Computed values

At the r2SCAN meta-GGA level, the recoil ejection of H from the surface of Ge(100)-(2×1) with one OH and one H on each dimer, all OH on the same side of the dimer row (hydrogen at a depth of 0.66 Å from the slab's highest atom, attached through 1 H–Ge bond, recoiling perpendicularly outward, 0 K, 1.28 nm² cell) shows an initial length of the H–Ge bond to the surface of 1.54 Å and a QTAIM charge of the kicked H atom prior to the kick of -0.26 e.